DFT results

Q: What does HSE06 hybrid DFT give for the Ge_{Mg} defect in cubic Zn7MgSe8 [F-43m, #216] (an ordered alloy)?
A: The FWHM at 300 K of the luminescence from electron capture by a centre of charge +2 is 0.41 eV.